(1,5-cyclooctadiene)(ethylcyclopentadienyl)iridium adsorbed on bare Cu(111), intact molecule, surface coverage 0.67 nm^-2
functional: r2SCAN+rVV10
shortest adsorbate–surface H–Cu distance: 2.13 Å
largest change in C–H bond distance upon adsorption: 0.018 Å
largest change in Ir–C bond distance upon adsorption: -0.012 Å